DFT results

Q: What does r²SCAN on r²SCAN+rVV10 geometries give for the reaction Si-CH3 + H2S → Si-SH + CH4 of one molecule with one Si-CH3 bond in amorphous SiCN:H dielectric whose H atomic fraction is 39% (represented by Si36N22C28H54) (a single typical 1.86 Å bond between the attacked Si (bound to 2 N, 2 C) and the leaving C (bound to 3 H, 1 Si, angles to the bond 110°, 111°, 112°)) (remark: the same calculation in r2SCAN+rVV10 missed its lab check on reaction energies; the glass is a bond-switching model)?
A: The E(reacted glass) + E(gas-phase by-product) − E(pristine glass) − E(gas-phase reactant) is -0.78 eV.

Task: estimate the PBEsol ΔSCF on r²SCAN+rVV10 geometries result for a Cl atom (in Cl2OW; bonded to W; one of 2 alike) of reacted WOCl4 (split into Cl2OW (on Si) and 2 × Cl (on Si)) on clean Si(100)-p(2×2) with buckled dimers (adsorbed at an areal density of 0.85/nm²) (remark: not checked against measurements; other products may be lower; less sure, as electrons probably drifted into a level that the hole pulls down).
Answer: chemical shift ΔEb of the chlorine 2p3/2 binding energy relative to chlorine bonded to tungsten in WOCl4 vapour -1.56 eV

Q: What does r²SCAN+rVV10 give for the band of the less bonded N-H stretch of hydrogen-bonded NH2 bonded to Al (3 modes per cell) on AlN(0001) with NH2 and NH3 coadsorbed in a 3:1 ratio and occupying all top-layer Al sites (cell area 1.0 nm²) (remark: the slab has an unscreened polarization field; rough for a hydrogen-bonded group)?
A: The anharmonic frequency (Morse estimate) is 3361 cm-1.

Q: What does rev-vdW-DF2 give for scission of Si2Cl6* into SiCl2SiCl3* and Cl* on the (011) face of IrSi terminated by Si (axes b < a < c) (remark: not checked against measurements)?
A: The energy change of the surface reaction, each species adsorbed on its own is -1.86 eV.